DFT results

## Se-for-anion substituted Pca21 HfO2, 1.56% of the anion sites, stress-free Hf32O63Se cell, monodomain, 1 = long axis, 3 = polarization direction with fluorite as the nonpolar reference
r2SCAN results
remark: not checked against measurements
e33: -1.35 C/m2
e31: -1.86 C/m2
e32: -1.52 C/m2
e15: -0.31 C/m2
e24: 0.67 C/m2

## polar orthorhombic (Pca21) HfO2 with Ba on 6.25% of the cation sites and compensating vacancies on 3.12% of the O sites, (001) film at -2% biaxial strain, one quasi-random Hf30Ba2O62 cell, single domain, axis 1 the long one and 3 along the polarization as counted from fluorite
LDA results
remark: not checked against measurements
e33: -1.17 C/m2
e31: -0.78 C/m2
e32: -1.75 C/m2
e15: -0.03 C/m2
e24: 0.59 C/m2